Calculated properties

Compound	Space group	Functional	Theoretical minimum direct energy gap [eV]
Cs2NbO3F	I4mm	DSH	5.352
C4H20B4Cl2N2O6	P-1	evGW0@r²SCAN	7.523